First-principles data

Formula; System; Method; Remark; Binding energy offset of the hafnium 4f7/2 photoemission peak from the substrate's own peak [eV]; Initial-state Hf 4f7/2 chemical shift referenced to the substrate signal [eV]; Hf 4f7/2 core-level shift from the substrate line (final-state part only) [eV]
(-111)-oriented monoclinic HfO2 after surface hydroxylation (2.3 × 10¹⁴ terminal and 2.3 × 10¹⁴ bridging OH groups/cm²); "surface Hf atom (bonded to 6 O, and to O of the adsorbate; 1.5 Å below the adsorbate-free surface's top heavy atom) beside the adsorbed product of the step O-AlMe(OiPr)* + H2O → O-Al(OH)(OiPr)* + CH4 (earlier: AlMe2(OiPr) monomer binds at O-H and loses Me as CH4), 0.76 nm⁻² coverage"; r²SCAN ΔSCF on r²SCAN+rVV10 geometries; "its lab check passed, but had no case like this; the product may have lower forms; less sure for a transition metal in a compound"; 0.23; 0.15; 0.08